the insertion reaction MoI4 + SiH2 → Mo(SiH2I)I3 in the gas phase was studied in PBE0-D3(BJ)//ωB97X-D3(BJ) (remark: the same calculation in ωB97M-V missed its lab check on transition metals' reaction enthalpies; the bond is only partly broken in the product), where its H(products) − H(reactants) at 298 K equals -226.1 kJ mol⁻¹.

Within PBE0-D3(BJ)//ωB97X-D3(BJ), the gas-phase reaction HfCp2Cl2 + cyclo[CH2SiH2CH2SiH2] → Hf(CH2SiH2CH2SiH2(cyclo[CHCHCHCHCH]))CpCl2 (second reactant: a molecular model of a carbosilane ring of two Si; surface modeled: a low-k organosilicate) (remark: not checked against measurements) is found to have a H(products) − H(reactants) at 298 K of 39.8 kJ mol⁻¹.